First-principles data

a-HfO2 substrate with 6.7 OH per nm² after the Ru(DMBD)(CO)3 precursor has reacted to give surface-bound Ru(DMBD)(CO)2 and free CO, H2 adsorbed, 1.19 nm² of surface per supercell; ωB97M-V//r2SCAN+rVV10 (remark: not checked against measurements; one patch of a glass that a learned potential made; the precursor's own reaction is doubtful); molecular adsorption energy (negative if bound) -0.12 eV
bare TiN(100) surface, reaction SiH3(NSi2H6) → SiH2(NSi2H6)* + H* at a full inhibitor layer of butanethiol (bound by BuSH → C4H9S* + ½ H2; 5.6 per nm²), less one molecule per cell,, 1.78 nm² of surface per supercell; rev-vdW-DF2//r2SCAN+rVV10 (remark: not checked against measurements; its electronic state is in doubt; the reference layer relaxed to a lower form); activation barrier relative to the adsorbed state 1.68 eV
pristine Cu(111), reaction Ru(EtCp)2 → C14H17Ru* + H* (by C-H scission; Ru(EtCp)2 = bis(ethylcyclopentadienyl)ruthenium) at a full inhibitor layer of 1,2-ethanedithiol (bound by ethanedithiol → C2H5S2* + ½ H2; 6.1 per nm²), less one molecule per cell,, supercell area 1.48 nm², p_gas = 10 Pa; transition-state theory on rev-vdW-DF2//r2SCAN+rVV10 (remark: not checked against measurements; the inhibitors move aside, over an unknown barrier; the reference layer relaxed to a lower form; with estimated vibrations); Arrhenius activation energy at 250 °C, relative to the adsorbed state 1.69 eV; log10 of the first-order rate constant for reaction of the adsorbed species, in s⁻¹, at 250 °C -2.4; lg(k_rev/s⁻¹), T = 250 °C 11.3; decadic logarithm of the reaction probability per incident molecule at 250 °C -14.5
pristine Ru(0001), reaction Ru(acac)2(CO)2 → Ru(acac)2(CO)* + CO* (Ru(acac)2(CO)2 = bis(acetylacetonato)dicarbonylruthenium) at a full inhibitor layer of acetylacetone (enol) (bound by Hacac → C5H7O2* + ½ H2; 2.5 per nm²), less one molecule per cell,, 1.57 nm² of surface per supercell; rev-vdW-DF2//r2SCAN+rVV10 (remark: not checked against measurements); apparent activation energy relative to the separated reactants -0.92 eV; activation barrier relative to the adsorbed state 0.38 eV; ΔETS, inhibited minus uninhibited surface, each at its best site 2.08 eV; energy of the adsorbed products relative to the separated reactants -1.05 eV
α-cristobalite SiO2(101) surface with 4.9 Cl atoms per nm², reaction Cl* + HfCp(NMe2)3 → NMe2* + Hf(C5H5)Cl(NMe2)2 (HfCp(NMe2)3 = (cyclopentadienyl)tris(dimethylamido)hafnium), supercell area 1.63 nm², p_gas = 10 Pa; transition-state theory on optB88-vdW//r2SCAN+rVV10 (remark: r2SCAN+rVV10 missed its lab check on sticking probabilities; a lower path may exist); Arrhenius activation energy at 250 °C, relative to the adsorbed state 0.93 eV; log10 of the first-order rate constant for reaction of the adsorbed species, in s⁻¹, at 250 °C 1.5; lg(k_rev/s⁻¹), T = 250 °C -5.4; decadic logarithm of the reaction probability per incident molecule at 250 °C -9.7
O-precovered W(110) (θ = 0.5 ML, threefold hollows, 2×1 structure), reaction HfCl4 → HfCl3* + Cl* at a full inhibitor layer of (dimethylamino)trimethylsilane (bound by SiMe3(NMe2) → SiC3H9* + C2H6N*; 1.2 per nm²), less one molecule per cell,, 1.70 nm² of surface per supercell; optB88-vdW//r2SCAN+rVV10 (remark: not checked against measurements); apparent activation energy relative to the separated reactants -1.93 eV; activation barrier relative to the adsorbed state 0.00 eV; energy of the adsorbed products relative to the separated reactants -1.90 eV